Computed values

* amorphous SiO2 with 4.1 OH per nm², reaction SiMe3(NHSiMe3) → hmds* + H* (by N-H scission, opening one of the surface's Si-O bonds; SiMe3(NHSiMe3) = hexamethyldisilazane), 1.45 nm² cell, gas at 10 Pa: transition-state theory on rev-vdW-DF2//r²SCAN+rVV10 (remark: this method missed its lab check on sticking probabilities; one patch of a glass that a learned potential made; the adsorbed and transition states count from slightly different forms of the surface; the slab has a lower form; with estimated vibrations) lg(k/s⁻¹) for the reaction starting from the adsorbed state, 250 °C -0.9
* OH-terminated amorphous Al₂O₃ (7.2 OH nm⁻²), reaction [C4H10O3Si]H* + MoO2Cl2 → [C4H10O3Si]MoO2Cl* + HCl at a full inhibitor layer of butyltrihydroxysilane (bound by Si(nBu)(OH)3 + OH* → SiC4H11O3* + H2O; 3.6 per nm²), less one molecule per cell,, 1.11 nm² cell, gas at 10 Pa: transition-state theory on optB88-vdW//r²SCAN+rVV10 (remark: not checked against measurements; an unconfirmed saddle; one patch of a glass that a learned potential made; the reference layer relaxed to a lower form; the slab has a lower form; with estimated vibrations) lg(k/s⁻¹) for the reaction starting from the adsorbed state, 400 °C 4.8
* noncrystalline HfO₂ having OH at an areal density of 6.7 per nm², plus the surface species produced by Ru(dmbd)(CO)₃ → Ru(dmbd)(CO)₂* + CO, reaction Ru(dmbd)(CO)2* + H2 → RuH(CO)2(dmbd·H)* (and then RuC8H12O2 leaves to the gas), 1.19 nm² cell, gas at 10 Pa: transition-state theory on HSE06-D3(BJ)//r²SCAN+rVV10 (remark: not checked against measurements; one patch of a glass that a learned potential made; the precursor's own reaction is doubtful; the saddle may be that of another motion) lg(k/s⁻¹) for the reaction starting from the adsorbed state, 250 °C 4.7
* NH₂/NH-terminated amorphous Si₃N₄ (4.3 NH₂/nm², 4.3 NH/nm²), reaction [C2H2N3]* + Hf(NMe2)4 → NMe2* + [C2H2N3]Hf(NMe2)3 (Hf(NMe2)4 = tetrakis(dimethylamido)hafnium) at a full inhibitor layer of 1,2,4-triazole (bound by triazole + NH2* → C2H2N3* + NH3; 3.4 per nm²), less one molecule per cell,, 1.16 nm² cell, gas at 10 Pa: transition-state theory on ωB97M-V//r²SCAN+rVV10 (remark: not checked against measurements; its edge-sharing tetrahedra may be unusually reactive; one patch of a glass that a learned potential made; the slab has a lower form; with estimated vibrations) lg(k/s⁻¹) for the reaction starting from the adsorbed state, 250 °C -6.0
* pristine W(110), reaction HfCp(NMe2)3 → Hf(C5H5)(NMe2)2* + NMe2* (HfCp(NMe2)3 = (cyclopentadienyl)tris(dimethylamido)hafnium) at a full inhibitor layer of ethanol (bound by EtOH → C2H5O* + ½ H2; 6.7 per nm²), 1.48 nm² cell, gas at 10 Pa: transition-state theory on rev-vdW-DF2//r²SCAN+rVV10 (remark: not checked against measurements; from a constrained structure, not a true saddle; the inhibitors move aside, over an unknown barrier; with estimated vibrations) lg(k/s⁻¹) for the reaction starting from the adsorbed state, 250 °C -42.8